r²SCAN+rVV10 gives rhombohedral AcSAt (No. 166) a volume of 39.4 Å³ per atom.
r²SCAN predicts that tetragonal Ag<sub>2</sub>AuAl (No. 139) has a colour CIELAB (L*) of 88, a colour CIELAB (a*) of 1, a colour CIELAB (b*) of -1 and a colour CIELAB (C*) of 2.
r²SCAN+rVV10 gives P2N7H12Br (P-1) an energy above hull of 9 meV/atom, a cohesive energy of 3.68 eV/atom and a density of 1.96 g/cm³.
r²SCAN shifted to the HSE06 gap predicts that orthorhombic NaCuZr<sub>2</sub>Se<sub>5</sub> (No. 63) has a refractive index at 589 nm (along a) of 3.53, a refractive index at 589 nm (along b) of 2.97 and a refractive index at 589 nm (along c) of 4.13.
r²SCAN+rVV10 predicts that orthorhombic Y<sub>4</sub>InS<sub>2</sub> (No. 63) has an interband ε2 (0.5 eV) of 43, an interband ε2 (0.75 eV) of 36, an interband ε2 (1 eV) of 22, an interband ε2 (1.25 eV) of 15, an interband ε2 (1.5 eV) of 12 and an interband ε2 (2 eV) of 13.
r²SCAN+rVV10 gives Sn3Bi (Immm) an absorption of a small sphere in water (400 to 700 nm) of 5.0 μm²/μm³ and an absorption of a small sphere in water (700 to 1350 nm) of 1.3 μm²/μm³.
r²SCAN gives monoclinic Ce<sub>5</sub>YP<sub>6</sub> (No. 12) a formation energy of -1.78 eV per atom.
r²SCAN+rVV10 gives Sn3As4 (P-43m) an elastic constant (C11) of 68.1 GPa, an elastic constant (C12) of 33.2 GPa and an elastic constant (C44) of 34.2 GPa.
r²SCAN+U+rVV10 predicts that monoclinic Pb<sub>2</sub>MnBr<sub>6</sub> (No. 12) has a hole density of states mass of 7.0 m_e, an effective density of valence states at 300 K of 4.6e+20 per cm³ and a distance to the next valence band of its spin of 0.00 eV.
r²SCAN gives hexagonal MgV<sub>6</sub>Ge<sub>6</sub> (No. 191) a permittivity at 633 nm (ε1) of 5.8 and a permittivity at 633 nm (ε2) of 18.
r²SCAN+rVV10 predicts that tetragonal Cs<sub>3</sub>GeCl<sub>7</sub> (No. 127) has a calculated band gap of 2.59 eV.
HSE gives CeCl8Pb2 (C2/m) a calculated least direct gap of 2.49 eV, a calculated band gap with spin-orbit coupling of 2.34 eV and a calculated least direct gap with spin-orbit coupling of 2.38 eV.
r²SCAN predicts that orthorhombic Bi<sub>2</sub>NbO<sub>5</sub>F (No. 29) has an electrons per atom (filled shells, Bi 6s) of 1.8, a band centre from the valence band top (filled shells, Bi 6s) of -8.41 eV, an electrons per atom (filled shells, Bi 6p) of 1.3, a band centre from the valence band top (filled shells, Bi 6p) of -3.80 eV, an electrons per atom (filled shells, Nb 4d) of 2.5 and a band centre from the valence band top (filled shells, Nb 4d) of -3.81 eV.
r²SCAN gives Ti2PdSb (P4/mmm) a mean Bader charge (Ti) of 1.07 e, a mean Bader charge (Pd) of -1.29 e and a mean Bader charge (Sb) of -0.85 e.
r²SCAN+rVV10 predicts that tetragonal Ba<sub>3</sub>GeO (No. 140) has a field gradient Vzz (Ge) of -2.54 ×10²¹ V/m², a field gradient's asymmetry (Ge) of 0.00, a quadrupole coupling size (Ge) of 12.1 MHz, a highest NQR line (Ge) of 2.01 MHz, a field gradient Vzz (O) of -0.67 ×10²¹ V/m² and a field gradient's asymmetry (O) of 0.00.
r²SCAN+rVV10 predicts that orthorhombic Cs<sub>2</sub>VTe<sub>3</sub> (No. 63) has a volume of 40.7 Å³ per atom.
r²SCAN shifted to the HSE06 gap gives orthorhombic Y<sub>2</sub>GeNbN<sub>5</sub> (No. 36) a refractive index at long wavelengths of 2.92, an electronic permittivity of 8.50, a refractive index at 589 nm of 3.20, a birefringence at long wavelengths of 0.304, a birefringence at 589 nm of 0.258 and an onset of direct absorption at 1 per μm of 1.62 eV.
HSE predicts that monoclinic NiCoCl<sub>4</sub> (No. 10) has a calculated band gap of 4.15 eV.
r²SCAN+rVV10 gives tetragonal RbBaPaSe<sub>4</sub> (No. 107) an electron effective mass of 4.20 electron masses.
r²SCAN gives tetragonal MoPd<sub>9</sub>Ag<sub>2</sub> (No. 123) a permittivity at 633 nm (ε1) of -9.2 and a permittivity at 633 nm (ε2) of 28.
r²SCAN predicts that orthorhombic KCu<sub>2</sub>NbS<sub>4</sub> (No. 40) has a nearest neighbours (Nb–S) of 2.28 Å, a nearest neighbours (Cu–S) of 2.31 Å and a nearest neighbours (K–S) of 3.40 Å.
r²SCAN+rVV10 gives orthorhombic BiSCl (bismuth sulfochloride) (No. 62) a field gradient Vzz (Bi) of -21.0 ×10²¹ V/m², a field gradient's asymmetry (Bi) of 0.97, a quadrupole coupling size (Bi) of 214 MHz, a highest NQR line (Bi) of 32.9 MHz, a field gradient Vzz (S) of -3.35 ×10²¹ V/m² and a field gradient's asymmetry (S) of 0.33.
r²SCAN predicts that tetragonal La<sub>2</sub>Ir<sub>4</sub>CuP<sub>3</sub> (No. 115) has a resistivity times mean free path along worst axis of 62.5 ×10⁻¹⁶ Ω m².
r²SCAN predicts that Cs2GeF4 (P21/m) has a calculated least direct gap of 5.22 eV.